| Crystal | Space group | System | measured | Functional | Remark | Result |
|---|---|---|---|---|---|---|
| GdSiPN4 | I-4 | (100) face | - | r2SCAN | - | surface formation energy 1.99 J m⁻² |
| Mo8RuMg23O48 | R3 | - | - | HSE06 | - | theoretical energy gap including spin-orbit interaction 1.58 eV; mass density 4.37 g cm⁻³; ΔE vs. competing phases 75 meV atom⁻¹ |
| Zn8Mg31PbO40 | I4/m | - | - | r2SCAN | - | shear modulus 111 GPa; E 272 GPa |
| HfNiF7 | P2/c | - | - | r²SCAN+rVV10 | - | largest atom-resolved magnetic moment 2.14 μB; magnetisation μ0M 0.00 T; E(lowest non-FM order) − E(FM) -40 meV per magnetic atom |
| W3ScB4 | Amm2 | - | - | r2SCAN | - | heat of formation -0.50 eV per atom |
| NbAgKCsS4 | C2/c | - | - | r2SCAN | - | heat of formation -1.22 eV per atom |
| Ag2Ge13O24 | P2_1/c | - | - | r2SCAN | - | total magnetic moment per atom 0.00 μB per atom |
| HfAs2O7 (hafnium pyroarsenate) | P2_1 | - | - | r2SCAN | - | mean atomic volume 16.2 Å3/atom |
| Ni4Zn2AlGe | R-3m | - | - | r2SCAN | - | bulk modulus K 167 GPa |
| Ge(SeO3)(TeO3) | P213 | - | - | r²SCAN+rVV10 | - | bulk modulus K 60 GPa |
| Ta2ScBeN4 | P2/m | (001) face | - | r2SCAN | - | work function Φ 4.17 eV |
| scheelite SrWO4 | I41/a | - | bulk modulus 64 GPa | r2SCAN | - | bulk modulus K 73 GPa |
| yavapaiite-type BaSnP2O8 | - | - | - | r2SCAN | - | bulk modulus K 68 GPa |
| MnCu16Gd7O32 | P2 | - | - | r²SCAN+U | the magnetic order is undecided | total magnetic moment per atom 0.09 μB per atom |
| Zr4HgSr23O32 | Cmmm | non-spin-polarized | - | PBE0 | - | heat of formation -2.91 eV per atom |
| Zr11Hf24Bi2Ge11O96 | P1 | - | - | r2SCAN | - | mean atomic volume 11.0 Å3/atom |
| NiY3Sb3 | P-3m1 | - | - | r2SCAN | - | heat of formation -1.16 eV per atom |
| Al8TaTi3 | Imm2 | - | - | r2SCAN | - | mean atomic volume 15.7 Å3/atom |
| Ti8CsSb9 | P-6m2 | - | - | r²SCAN+rVV10 | - | heat of formation -0.56 eV per atom |
| ScInO3 | R3c | - | - | r2SCAN | - | mass density 5.64 g cm⁻³; ΔE vs. competing phases 48 meV atom⁻¹; cohesive energy 5.80 eV per atom |
| Lu7AgGe4O20 | P1 | - | - | r2SCAN | - | mass density 7.27 g cm⁻³; cohesive energy 6.10 eV per atom |
| AlOsRu6Zr6 | R-3 | (3-1-21) face | - | r2SCAN | - | work function Φ 3.72 eV |
| CaRu2Ge2 | Fddd | - | - | r2SCAN | - | shear modulus 39 GPa; E 104 GPa |
| Rb2TlPt3Ir3B7N7Te12 | P3 | - | - | r²SCAN+rVV10 | - | heat of formation -0.80 eV per atom |